Simulation summary

As measured, undoped Sn3N4 (γ, spinel, Fd-3m) has a band gap of 1.6 eV (direct, approximate).
Task: estimate the revPBE result for a substitutional Ge impurity at the Sn site (Ge$_{Sn}$) (site 1 of 2) in tin nitride (Sn$_{3}$N$_{4}$) (P31c, trigonal) (substituted fraction x = 1/12).
Answer: computed widest gap near the Fermi level 0.424 eV and computed gap between filled and empty levels 0.424 eV

Q: What does MACE-MPA-0 (machine-learned potential) give for the (001) surface plane of Sn$_{4}$Ni$_{3}$ (C2/m, monoclinic) (5.0 Å thin film)?
A: The surface energy is 0.8 J/m².